Computed values

With PBEsol on HSE06 geometries, we obtain for W on In's site with added H (charge +4; at the interface; nearest its centre are O at 0.9 Å, H at 1.5 Å and W at 1.5 Å) in a stack of non-crystalline Al2O3 on (001)-oriented In2O3 in the bixbyite structure (remark: atoms' shifts narrowly missed their lab check; one small model of the interface; includes a wider rearrangement of the stack) an initial-state O 1s binding-energy shift caused by the defect (one atom 0.9 Å from the defect's centre) of 2.67 eV, an initial-state O 1s binding-energy shift caused by the defect (one atom 2.3 Å from the defect's centre) of 2.49 eV, an initial-state O 1s binding-energy shift caused by the defect (one atom 2.4 Å from the defect's centre, the lower in value of 2 sorts there) of 1.64 eV, an initial-state O 1s binding-energy shift caused by the defect (one atom 2.4 Å from the defect's centre, the higher in value of 2 sorts there) of 1.78 eV, an initial-state Al 2p binding-energy shift caused by the defect (one atom 2.6 Å from the defect's centre) of 1.22 eV and an initial-state O 1s binding-energy shift caused by the defect (one atom 2.6 Å from the defect's centre) of 0.23 eV.
With PBEsol on HSE06 geometries, we obtain for an O vacancy (charge +2; 2.5 Å into the amorphous HfO2 from the interface at the Ga face (0001) of GaN; nearest its centre are O at 2.1 Å, O at 2.1 Å and O at 2.3 Å) in a stack of HfO2 film on the GaN(0001) substrate (remark: atoms' shifts narrowly missed their lab check; one small model of the interface) an initial-state O 1s binding-energy shift caused by the defect (one atom 2.1 Å from the defect's centre, the lower in value of 2 sorts there) of 0.48 eV, an initial-state O 1s binding-energy shift caused by the defect (one atom 2.1 Å from the defect's centre, the higher in value of 2 sorts there) of 0.73 eV, an initial-state O 1s binding-energy shift caused by the defect (one atom 2.3 Å from the defect's centre) of 0.73 eV, an initial-state Hf 4f binding-energy shift caused by the defect (one atom 2.3 Å from the defect's centre) of 0.80 eV, an initial-state Hf 4f binding-energy shift caused by the defect (mean over 2 atoms 2.5 Å from the defect's centre) of 0.27 eV and an initial-state O 1s binding-energy shift caused by the defect (one atom 2.5 Å from the defect's centre) of 0.53 eV.